Calculated properties

* TiPtS4 [P-3m1, no. 164]: rev-vdW-DF2 average DOS within approximately ±0.4 eV of the Fermi level 0.227 states/eV per atom
* CuAl5 [Cmmm]: GGA-PBEsol average DOS within approximately ±0.4 eV of the Fermi level 0.371 states/eV per atom